| crystal | space group | theory | result |
|---|---|---|---|
| perovskite-type LaRh3B | - | CHGNet 0.3.0 (machine-learned potential) | G_Hill 19.23 GPa; E_VRH 55.38 GPa; elastic constant C11 210.0 GPa; elastic constant C12 125.5 GPa; elastic constant C44 10.63 GPa; ν (Hill average) 0.440 |
| GaAl4N2As3 | I-4m2 | r2SCAN | G_Hill 59.75 GPa; E_VRH 151.4 GPa; elastic constant C11 200.4 GPa; elastic constant C12 56.45 GPa; elastic constant C13 78.90 GPa |